DFT results

Q: What does SCAN give for TiSi (#65)?
A: The average DOS within approximately ±0.2 eV of the Fermi level is 0.507 states/eV per atom and the Fermi velocity averaged over the Fermi surface is 4.980 10⁵ m/s.

Task: estimate the LDA result for a (100)-oriented surface of Pd2GeSi (#31) (3.5 Å film).
Answer: average DOS within approximately ±0.2 eV of the Fermi level 0.416 states/eV per atom